First-principles data

Compound	Theory	Remark	Thermodynamic energy threshold E$_{thr}$ at 0 K [eV]
gas-phase ion-pair formation e⁻ + TeEtCl → TeCl⁻ + C2H5⁺ + e⁻	B2GP-PLYP-D3(BJ)//ωB97X-D3(BJ)	not checked against measurements	7.97
gas-phase dissociative ionization e⁻ + AlMe2(PH3) → AlMe(PH3) + CH3⁺ + 2 e⁻	ωB97M-V//ωB97X-D3(BJ)	not checked against measurements	11.74
gas-phase B(NCO)$_{2}$⁺ production via e⁻ + B(NCO)$_{3}$ → B(NCO)$_{2}$⁺ + NCO + 2e⁻	B2GP-PLYP-D3(BJ)//ωB97X-D3(BJ)	not checked against measurements	12.29
the gas-phase dissociative electron attachment e⁻ + Sn(SiH3)2 → Sn(SiH3)⁻ + SiH3	B2GP-PLYP-D3(BJ)//ωB97X-D3(BJ)	not checked against measurements	0.76
gas-phase dissociative ionization e⁻ + GaMe(OMe)2 → Ga(OMe)2 + CH3⁺ + 2 e⁻	PBE0-D3(BJ)//ωB97X-D3(BJ)	not checked against measurements	13.12
EI fragmentation pathway TiF + e⁻ → Ti⁺ + F + 2e⁻ (gas phase)	B2GP-PLYP-D3(BJ)//ωB97X-D3(BJ)	not checked against measurements	12.52
electron-attachment-induced fragmentation of vapor-phase FeCl(CO)$_{2}$ into Fe(CO)$_{2}$⁻ and neutral Cl	r2SCAN-D4//ωB97X-D3(BJ)	not checked against measurements; a ground state's spin is unsure	3.15
the gas-phase dissociative electron attachment e⁻ + ZnCl2(NH3) → ZnCl(NH3)⁻ (as loosely held pieces) + Cl	B2GP-PLYP-D3(BJ)//ωB97X-D3(BJ)	not checked against measurements	2.83